We ran rev-vdW-DF2 on solid Fe(C11H18NS)(C5H5) (molecular crystal, space group P21/c, 4 formula units per primitive cell, an ordered model of a disordered crystal) and found that its average iron–carbon bond length is 2.038 Å, its shortest intermolecular C···H distance is 2.65 Å, its shortest intermolecular hydrogen–hydrogen contact distance is 2.12 Å and its shortest intermolecular S···H distance is 2.89 Å.